Simulation summary

We ran ωB97M-V//ωB97X-D3(BJ) on the gas-phase ion-pair formation e⁻ + MgCp(NEt2) → MgCp⁻ + NEt2⁺ (rearranged) + e⁻ (remark: not checked against measurements) and found that its minimum energy thermochemically required for the reaction at 0 K is 7.15 eV.
We ran r2SCAN + one-dimensional multiphonon theory with HSE06 coupling on a carbon-for-oxygen substitution in hexagonal La2O3 (net spin 2 μB at charge 0 and 1 μB at charge -1) (remark: the host also self-traps holes; from an extrapolated curve; other routes probably dominate; such values missed their lab check badly, and real capture can be far faster) and found that its direct multiphonon hole capture cross-section at 300 K, charge state -1 is 1.9e-23 cm².
We ran r²SCAN on indium impurity at the (11-22)[1-100] symmetric tilt boundary in hexagonal close-packed ruthenium (substituting for Ru 1.2 Å from the boundary plane, one solute atom per 0.95 nm²) (remark: this method missed its lab check) and found that its segregation energy relative to a substitutional site in bulk Ru (negative = favorable segregation) is -0.26 eV.
We ran r²SCAN on one impact of a neutral 50 eV Ar atom on bare (110) face of Mo (incident at 55° from the normal, on a line that passes 1.28 Å from Mo at the top and 1.59 Å from Mo at the top, slab at 0 K, at the moment of the greatest force on the projectile) (remark: not checked against measurements; one trajectory, not a mean) and found that its potential energy relative to the slab at rest and the projectile at infinity is 12.45 eV.